formula  functional  breaking Ru-C bond distance at the TS [Å]  absolute value of the transition-state imaginary frequency, frozen slab [1/cm]  transition-state net Bader charge of the adsorbate [e]  E_ZPE(TS) − E_ZPE(IS) [eV]
RuCl(CO)* → RuCl* + CO* on Ru(0001)  rev-vdW-DF2  3.75  88  -0.63  -0.02